Calculated properties

In2AlSb3 in P3m1 by mBJ => computed widest gap near the Fermi level 0.838 eV, computed gap between filled and empty levels 0.838 eV
α-SeSn, two-dimensional (2D) nanosheet, 1-layer-thick film by rev-vdW-DF2 => hole mass (harmonic mean over directions) 0.125 m_e